DFT results

Compound  Symmetry  Functional  Result
BaMnSb₂ (barium manganese antimonide)  P4/nmm, no. 129  LAK  net magnetization 0.00 μB/atom
MgZn₄SSe₄  R3m, no. 160  WC  calculated band gap 1.55 eV